First-principles data

hydrogenated amorphous silicon, with 10% H (modelled as H12Si108), reaction Si-H + NH3 → Si-NH2 + H2 of one molecule with one Si-H bond, at one 1.5 Å bond picked as typical, with the attacked Si bonded to H at 1.50, Si at 2.30, Si at 2.32 and Si at 2.32 Å, and the leaving H to 1 Si, in the product by r2SCAN+rVV10 (remark: a learned potential made the glass) => Bader charge of the attacked Si 1.12 e, Bader charge of the molecule's N -1.60 e
BSG dielectric containing four boron atoms per 15 silicon atoms (represented by Si30B8O72), reaction Si-O + H2 → Si-H + H-O of one molecule with one Si-O bond, at one 1.62 Å bond picked for a low transition state, with the attacked Si bonded to 4 O, and the leaving O to 1 B and 1 Si at an angle of 136° to the bond, at the transition state by r2SCAN+rVV10 (remark: the glass is a bond-switching model) => Bader charge of the attacked Si 3.21 e, Bader charge of the leaving O -1.52 e, Bader charge of the molecule's attacking H -0.58 e, Bader charge of the transferred H 0.54 e